Simulation summary

α-Al2O3 (R-3c), Hf on Al's site next to interstitial H, charge -1, spin 1/2, about C1 symmetry, nucleus: Al with 6 O at 1.83 to 1.98 Å, 3.66 Å from the atom with the most spin
functional: HSE
²⁷Al nuclear quadrupole coupling constant (NQCC): -3.19 MHz
electric field gradient asymmetry parameter: 0.83
Voronoi spin population of the atom: 0.004 electrons
l = 0 projected spin population in the atom's PAW sphere: 0.002 electrons
p contribution to the site's PAW-sphere spin magnetisation: 0.001 electrons

silylation reaction SiHCl3 + Rh(acac)(cod) → Hacac + Rh(SiCl3)(cod) in the gas phase, Hacac: acetylacetone (enol), acac: acetylacetonate, cod: 1,5-cyclooctadiene
functional: ωB97X-D3(BJ)
internuclear separation of the reacting Rh–O bond in the first reactant: 2.05 Å
Rh–O Mayer bond order in the first reactant (reacting bond): 0.70
first reactant's Hirshfeld charge on rhodium: 0.34 e
length of the hydrogen–silicon bond that reacts in the second reactant: 1.47 Å
Mayer bond order of the second reactant's reacting hydrogen–silicon bond: 0.94

zircon-type hafnium orthosilicate, Co substitutional on Hf, net spin 4 μB at charge -1 and 3 μB at charge -2
functional: r²SCAN
remark: such energies were too low in their lab check
vertical emission energy for radiative capture of an electron by the defect in charge state -1: 2.99 eV
vertical defect-to-conduction-band transition energy, initial charge -2: 4.68 eV
vertical emission energy for radiative capture of a hole by the defect in charge state -2: 1.32 eV
vertical absorption energy for exciting a valence band electron to the defect at charge -1: 3.00 eV

Hf0.75Zr0.25O2 (Pbcn, SG 60) with titanium at 6.25% of cation sites, stress-free, one quasi-random Hf23Zr7Ti2O64 cell
functional: r2SCAN+rVV10
remark: not checked against measurements
shortest edge length of the pseudo-cubic unit cell: 4.902 Å
intermediate pseudocubic lattice parameter: 5.183 Å
longest pseudocubic lattice parameter: 5.688 Å

decomposition of SiH2Cl2* to SiH2Cl* + Cl* on Ni/Si-terminated NiSi(111) preloaded with 1.9 (EtCp)/nm², 1.54 nm² cell
functional: harmonic transition-state theory on optB88-vdW//rev-vdW-DF2
remark: the same calculation in rev-vdW-DF2 missed its lab check on clean surfaces' barriers; any barrier to entering the layer is left out; only an estimate, as no saddle converged
log10 γ (reaction probability per gas-phase collision with the surface, no blocking by the layer, 300 °C): -1.0

dimolybdenum nitride (I41/amd), Fe(i) diffusion
functional: r²SCAN
remark: not checked against measurements; the host's order may not be its lowest; the perfect host can distort, which makes this less sure; the ideal crystal is unstable in this method
migration energy for three-dimensional diffusion: 1.02 eV
formation energy of the highest transition state for Fe migration, referenced to bulk Fe: 4.82 eV

dititanium nitride (P42/mnm), Cr interstitial
functional: r²SCAN
Cr site moment, m(Cr): 0 Bohr magnetons
trace of the relaxation volume tensor: 9.6 Å^3
minimum Cr-Ti distance: 1.94 Å
minimum Cr-N distance: 2.16 Å

ordered Hf0.5Zr0.5O2 (Pc), defect pair of a Ta substitutional on Hf and a H interstitial, polar orthorhombic phase, Hf and Zr in alternate (001) planes, charge -1, spin 1/2, about C1 symmetry, nucleus: Hf with 7 O at 2.09 to 2.33 Å and 1 H at 2.44 Å, 3.43 Å from the atom with the most spin
functional: PBEsol on HSE06 geometries
Voronoi spin population of the atom: 0.043 electrons

amorphous indium gallium oxide with an atomic In:Ga ratio of 1:2, O atom (neighbours Ga at 1.92 Å (which has 5 O), In at 2.13 Å (6 O), In at 2.14 Å (6 O), In at 2.38 Å (6 O)), defect-free, quenched sample 3
functional: LAK ΔSCF on r2SCAN geometries
remark: not checked against measurements; a learned potential made the glass
EB(O 1s) − ⟨EB(O 1s, defect-free film)⟩: -0.50 eV

clean h-La2O3(0001) surface, O atom (bonded to C, and to 2 La of the surface) of intact adsorbed HCOOH, coverage 0.83 per nm²
functional: PBEsol ΔSCF on r2SCAN+rVV10 geometries
remark: its lab check passed, but had no case like this; at best metastable, as a reacted form is lower; a bond of the surface opens; a little less sure, as it converged slowly
O 1s core ionization energy (relative to the vacuum level of the surface with no adsorbate, calibrated using one experimental peak): 535.28 eV

a-InGaZnO (In:Ga:Zn = 1:3:2), Ga atom (bonded to 4 O at 1.83 to 1.85 Å) (the lower in coupling of 2 such), defect-free, quenched sample 8
functional: r2SCAN with semicore states
remark: such values missed their lab check; a learned potential made the glass
⁷¹Ga C_Q: 12.7 MHz

supported Zn_2 cluster on a single layer of MoSe2, lowest form found, unreacted with the surface
functional: r2SCAN+rVV10
remark: this method missed its lab check
energy gain per atom on clustering of isolated adatoms (positive if clustering is favorable): 0.12 eV
reaction energy for cluster(N) → cluster(N−1) + isolated adatom, all adsorbed: 0.23 eV
E_form per atom (vs. bulk metal): 1.37 eV
binding energy per atom relative to free atoms (positive = bound): 0.32 eV

tantalum monocarbide (Fm-3m), free-standing 0.39 nm thick (111) film, 3 atomic layers, both faces Ta-terminated, 300 K, current along [10-1]
functional: PBEsol on rescaled r2SCAN geometries
remark: not checked against measurements
conductance per unit width in the ballistic limit: 5.76 G₀/nm
area-specific ballistic conductance G_bal/A: 1.16 ×10¹⁵ S/m²
ratio of ballistic conductance per cross-sectional area to that of the bulk: 1.07
conductivity relative to bulk at the same constant relaxation time: 0.420

lone Co adatom on stepped Pd(111) at the B step (triangular microfacet)
functional: RPBE
remark: the same calculation in r2SCAN+rVV10 missed its lab check on metal adatoms; the adatom is metastable, as it's lower once it enters or rearranges the surface; the slab's magnetism may be an artefact
adsorption energy at the step foot, relative to the free atom (negative = bound): -3.664 eV

clean Mo(110), F atom (bonded to Ta, and to 2 Mo of the surface) of intact adsorbed TaF5, coverage 0.89 per nm²
functional: RPBE ΔSCF on r2SCAN+rVV10 geometries
remark: not checked against measurements; partly dissociated, with a bond stretched by over 18%
ΔEB(F 1s) + Φ(adsorbate-free surface), relative to the average over 5 F bonded to Ta in gaseous TaF5: -4.04 eV

tungsten diselenide, recoiling W atom, 2H polytype, bonded to 6 Se, 150-atom cell at 0 K, at r2SCAN+rVV10's lattice, kicked about 3° off the line of one of its bonds, away from that neighbour, 42° from pointing at a bonded neighbour, 47° from the c axis, on a line that passes 1.4 Å from the Se atom 3.9 Å ahead
functional: r2SCAN molecular dynamics
peak kinetic energy of any non-PKA atom (24.8 eV recoil): 4.6 eV

(10-14)-oriented MnCl2 surface, reaction Mn* + Cl* + H2(g) → MnH* + HCl(g) at a top Mn atom (originally bonded to 5 Cl), 1.58 nm² cell
functional: r2SCAN+rVV10
remark: not checked against measurements
ΔE of ligand uptake: 2.04 eV

pre-reactive complex for the oxidative addition reaction Rh(CH2CHCH2)(CO) + SiH2Cl2 → Rh(CH2CHCH2)(SiH2Cl)Cl(CO) in the gas phase, singlet
functional: ωB97X-D3(BJ)
S − ΣS(free reactants) at 298 K, 1 bar: -173.3 J/(mol K)
r_Rh–H (extra reactant–reactant bond): 1.59 Å
Rh-H MBO (additional reactant–reactant bond): 0.61
Hirshfeld charge of the first reactant fragment: 0.17 e

amorphous indium zinc oxide with an atomic In:Zn ratio of 1:5, O atom (bonded to 1 In and 3 Zn at 1.97 to 2.21 Å), defect-free, quenched sample 4
functional: r2SCAN with semicore states
remark: such values missed their lab check; a learned potential made the glass
NQCC C_Q for ¹⁷O: -2.28 MHz

cobalt (Fm-3m), B step (close-packed, with a triangular microfacet) on the (111) surface, unreconstructed, one layer high, from the vicinal (775) surface with terraces 13.4 Å wide, for the Co atom with 11 neighbours within 2.94 Å
functional: GGA-PBEsol
displacement u⊥ from the bulk lattice site (normal to the vicinal plane, positive outwards): 0.04 Å
average bond length change relative to bulk: -0.3 %
centre of gravity of the occupied d states referenced to the Fermi energy: -2.21 eV
atomic moment μat: 1.61 Bohr magnetons

the reaction cyclo[C(CHO)CHCHCHCH]* → cyclo[C(CO)CHCHCHCH]* + H* on Pt(111)
functional: rev-vdW-DF2
C-H bond length in the transition state (breaking bond): 1.46 Å
abs(ν_imag) at the TS, rigid slab: 629 cm⁻¹
q_Bader(ads) at the TS: 0.07 e
ZPE(TS) − ZPE(reactant state): -0.13 eV

a-InGaZnO (In:Ga:Zn = 2:1:3) with one O atom replaced by F, at an O site originally bonded to Zn at 1.88 Å, Zn at 1.92 Å, In at 2.04 Å, Fermi level at the conduction band minimum, against ½F2 and ½O2
functional: DD-PBE0
remark: a learned potential made the glass; not checked against measurements; one site in one model; includes a lasting rearrangement of the glass
E^f (q = +1): -0.86 eV

the gas-phase dissociation FeCpEt(CO)2⁺ → FeCpEt(CO)⁺ + CO
functional: ωB97M-V//ωB97X-D3(BJ)
remark: not checked against measurements
0 K dissociation energy: 0.65 eV

clean Ir(111), ordered monolayer of the carboxylic acid C5H10O2 (R-COOH → RCOO* + ½ H2, R = butyl), 4.49 molecules per nm², 2 per cell
functional: optB88-vdW on rev-vdW-DF2 geometries
remark: not checked against measurements; a thicker slab probably binds a little more strongly
ΔE_rxn per molecule (vs uncoated surface + gas, negative if favourable): -1.23 eV